Crystal & Case & Theory & Remark & ω$_{harm}$ (intensity-weighted mean) [cm^-1] \\
\hline
hydroxylated (101) face of α-cristobalite SiO$_2$ with 4.9 OH nm⁻² present as single silanols & band of the Si-O stretch of OH bonded to Si (mixed with the bend of CH bonded to two C and Hf; the lower in wavenumber of 2 such; 2 modes per cell) at the reacting site after the step O-H* + HfCp(NMe2)3 → O-Hf(C5H5)(NMe2)2* + HNMe2, 1.6 nm² cell & DFT-PBEsol & such values missed their lab check in r2SCAN+rVV10; the product may have lower forms & 897 \\